First-principles data

| crystal | space group | system | method | theoretical energy gap [eV] |
|---|---|---|---|---|
| CaLaNi | I4mm | - | rSCAN | 0.00 |
| CaTiN2 | Pmmn | - | HSE06 | 1.75 |
| NiAs-type SnCu | - | (0001) plane strained biaxially by +2%, remaining dimensions unchanged | HSE06 | 0.00 |
| TiReSSe3 | P3m1 | - | r²SCAN+D3(BJ)+SOC | 0.00 |
| V4MoAl | P4/mmm | - | HSE06 | 0.00 |
| YPd | Cmcm | uniaxial strain ∥ [010]: +2.4%, transverse dimensions constant | TPSS | 0.00 |
| In4PAsSb2 | I-42m | - | HSE06 | 0.22 |
| NaCaSb | F-43m | in the NaCaAs lattice | HSE06 | 2.14 |